TaWO4 [Cm], neutral W vacancy, 36-atom cell, from the pure elements; HSE06+D3(BJ) (remark: doubtful: it includes the strain energy of another functional's geometry); formation energy: 3.98 eV
Ca3MgIn (0 0 1) surface [No. 63], 10.9 Å thick layer; DFT (PBEsol); electron work function: 3.11 eV
Ag2Zn2TeO6 [No. 12]; r2SCAN+D3(BJ); V/N: 13.6 Å³ per atom
GaAl3N2As2 [Cmm2]; PET-OMat-S (machine-learned potential); V/N: 16.3 Å³ per atom
ScNbO4 (1 1 0) surface [No. 12], 3.7 Å thick layer; r2SCAN+rVV10; electron affinity (EA): 2.92 eV
half-Heusler ZrPdGe; TASK; calculated largest gap near EF: 0.864 eV; calculated energy separation between the highest filled and lowest empty states: 0.864 eV
D019 Mn3Ga [No. 194], Zr_Mn center, 1 in every 18 substituted; r2SCAN+rVV10 (remark: not the ground state; doubtful: it includes the strain energy of another functional's geometry); substitution energy E_sub: 0.96 eV
Hf3TaSe8 [No. 164], Ta_i^× center, supercell size: 36 atoms; r2SCAN+D3(BJ); average DOS within approximately ±0.4 eV of the Fermi level: 0.370 states/eV per atom